## amorphous Al₂O₃ surface with an OH density of 7.2 nm⁻², reaction SiMe2Cl2 → SiMe2Cl* + Cl* (with one of the surface's OH pulled off it and onto the Si in the product's settled form, so that the unit has no bond to the surface; SiMe2Cl2 = dichlorodimethylsilane), A = 1.11 nm² per cell
r²SCAN+rVV10 results
remark: one patch of a glass that a learned potential made; the slab has a lower form
dTS(Si–O) of the bond formed in the reaction: 1.96 angstrom
dTS(Cl–Al) of the bond formed in the reaction: 2.54 angstrom
dTS(Si–Cl) of the bond cleaved in the reaction: 2.36 angstrom
minimum possible magnitude of the transition state's imaginary frequency: 68 cm⁻¹

## amorphous HfO₂ surface with an OH density of 6.7 nm⁻², reaction C6H15Si* + H2O → C6H16OSi + H* at a full inhibitor layer of butyl(dimethylamino)dimethylsilane (bound by SiMe2(nBu)(NMe2) + H* → SiC6H15* + C2H7N; 2.5 per nm²), A = 1.19 nm² per cell
r²SCAN+rVV10 results
remark: one patch of a glass that a learned potential made; the saddle may be that of another motion
dTS(Si–O) of the bond formed in the reaction: 1.84 angstrom
dTS(H–O) of the bond formed in the reaction: 0.97 angstrom
dTS(O–H) of the bond cleaved in the reaction: 2.08 angstrom
dTS(Si–O) of the bond cleaved in the reaction: 1.96 angstrom
minimum possible magnitude of the transition state's imaginary frequency: 60 cm⁻¹